Formula & Space group & Case & Theory & Remark & Result \\
\hline
bare W(110) & - & ordered monolayer of the sulfonic acid C4H10O3S (R-SO3H → RSO3* + ½ H2, R = butyl) & optB88-vdW on rev-vdW-DF2 geometries & this kind of calculation missed its lab check & energetically most favorable coverage on a per-molecule basis (out of 3.54, 4.04 and 4.72) 4.72 molecules/nm² \\
CaTl3 & Pm-3m, #221 & - & RPBE + Boltzmann transport with electron-phonon scattering & the same calculation in r2SCAN missed its lab check & resistivity due to electron-phonon scattering at 295 K 22.0 μΩ·cm; electron mean free path λ at 295 K, from the ρλ product and the phonon-limited resistivity 4.82 nm \\
gaseous HCS & - & name: thioformyl radical & B2GP-PLYP-D3(BJ)//ωB97X-D3(BJ) & - & adiabatic ionization potential 7.57 eV \\
Al3Sc & Pm-3m, #221 & V_Sc at the (111) APB, with a shift of 1/2[1-10] & r²SCAN (VASP) & not checked against measurements & ΔE_seg (site adjacent to the fault plane, nearest position, negative = segregation favored) 0.003 eV \\